Compound; Symmetry; System; Method; Remark; Change in rigid work of separation per Ru atom relative to the pure crystal [eV]; Maximum traction under rigid separation (estimated at the r2SCAN peak-traction opening) [GPa]; Relative change in maximum cleavage stress with respect to the pristine crystal, estimated at the separation where the r²SCAN traction peaks [%]
rhodium metal; Fm-3m; cleavage along a (111) plane doped with Ru at Rh sites, Ru coverage 4.0 atoms nm⁻² or 1 per 4 primitive 1×1 cells, no net cell charge, cleavage through a 2.19 Å interlayer gap; RPBE on rescaled r2SCAN geometries; "not checked against measurements; may be of another magnetic state"; 0.32; 31.2; 4.8